## CsCl-type CdTm (Pm-3m), (110) surface plane, thickness t = 5.2 Å
DFT (PBEsol) results
density of states within about 0.2 eV of the Fermi level: 4.979 states/eV per atom
spin polarisation near the Fermi level: -86.08 %
largest spin moment on one atom: 1.194 μB

## HfMoN (P4/nmm)
r²SCAN+rVV10+SOC results
density of states within about 0.2 eV of the Fermi level: 0.363 states/eV per atom

## SrPd3P (C2/m), neutral P interstitial, 30-atom cell, from the pure elements
HSE06 hybrid DFT results
remark: doubtful: it includes the strain energy of another functional's geometry
formation energy: 0.8 eV

## 2H β-gallium monoselenide, Be-on-Ga substitution (Be_Ga), 1 out of 16
rev-vdW-DF2 results
remark: doubtful
net spin moment of the cell: 0.170 μB
largest spin moment on one atom: 0.013 μB